Computed values

| crystal | symmetry | case | method | remark | result |
|---|---|---|---|---|---|
| Al3Fe2 | P-3m1 | cell parameters taken from Fe2Ga3 | DFT-PBEsol | without LO-TO splitting | highest phonon wavenumber at q = 0 (without LO–TO splitting) 402 cm-1 |
| Ag2AsGaO4 | P-3m1 | - | MACE-MPA-0 (machine-learned potential) | - | volume 13.6 Å3/atom |
| Tl2Ga2S3Te | P3m1 | at 2 GPa | GW (G₀W₀@PBE) | - | calculated energy gap 0.24 eV |
| CsMg4SbBi2 | P4/mmm | - | SevenNet-l3i5 (machine-learned potential) | - | softest optical mode frequency at q = 0 (negative if unstable) 24.63 cm-1 |
| Mo2NbSe2Te4 | P-6m2 | - | rVV10 | - | ΔEf -0.37 eV atom⁻¹ |
| AgIr2Sc3 | Cmmm | - | MACE-MPA-0 (machine-learned potential) | - | ΔEf -0.78 eV atom⁻¹ |
| NbRhNi | I4mm | - | DFT-r2SCAN | - | ΔEf -0.35 eV atom⁻¹ |
| Al2Ga4As5P | Cm | - | optPBE-vdW | - | ΔEf -0.41 eV atom⁻¹ |
| sodium orthotantalate (Na3TaO4) | C2/m | - | DFT-PBEsol | - | incompressibility 83 GPa |
| PbZn2YMg | I-4m2 | - | WC | - | calculated energy gap 0.00 eV |
| ZnZr4Hf | P4/mmm | - | DFT-HSE06 | doubtful: it includes the strain energy of another functional's geometry | ΔEf -0.04 eV atom⁻¹ |
| HgBe3S2Te2 | P3m1 | - | DFT-r2SCAN | - | electronic DOS in a window of about ±0.2 eV centered on the Fermi energy 0.194 states/eV per atom |
| LaScNi2Sn2 | P-3m1 | - | SOGGA | - | ΔEf -0.72 eV atom⁻¹ |
| Cu2MgGeTe2Se2 | Fmm2 | - | AM05 | - | Γ-point frequency of the computational cell's topmost phonon branch 270.9 cm-1 |
| KRbSe5 | Cm | - | DFT-r2SCAN | - | static dielectric constant ε0 28.4 |
| La3P2Se | Immm | cell parameters taken from La3P2S | MACE-MPA-0 (machine-learned potential) | without LO-TO splitting | highest phonon wavenumber at q = 0 (without LO–TO splitting) 248 cm-1 |
| AlAgTeSe | I2_12_12_1 | - | DSH | - | calculated energy gap 2.45 eV |
| BiZnSr2As | Cmc2_1 | - | HSEsol | - | electron effective mass 0.50 m_0 |
| Al8NP7 | P-4m2 | - | AM05 | doubtful: it includes the strain energy of another functional's geometry | ΔEf -0.55 eV atom⁻¹ |
| L12 Ni3Cr | - | - | HSEsol | - | volume 11.3 Å3/atom |
| CsScS2O8 | P-3m1 | - | r2SCAN+D3(BJ)-ATM | - | calculated energy gap 4.80 eV |
| Bi3In2SbTe2 | P1 | - | DFT-HSE06 | doubtful: it includes the strain energy of another functional's geometry | ΔEf -0.12 eV atom⁻¹ |
| HfCs2Cl4Br2 | C2/m | - | DFT-r2SCAN | - | static dielectric constant ε0 7.1 |
| AlTiAu2 | P4/mmm | - | r2SCAN+D3(BJ) | doubtful | Fermi velocity averaged over the Fermi surface 6.018 10⁵ m/s |